Calculated properties

[HSE06 on r2SCAN geometries] InGaZnO4 in a low-density amorphous state at 4.75 g/cm³, In atom (bonded to 5 O; to 6 O without the defect; 2.72 Å from the defect) at an O vacancy holding one H (charge +1; as H on metal; the missing O was bonded to 2 In and 1 Ga; nearest metals Ga at 1.8 Å, In at 2.3 Å, In at 2.7 Å, Zn at 3.2 Å and In at 3.5 Å) (remark: such values missed their lab check, which had only other elements; a learned potential made the glass): quadrupole coupling C_Q of ¹¹⁵In = 327 MHz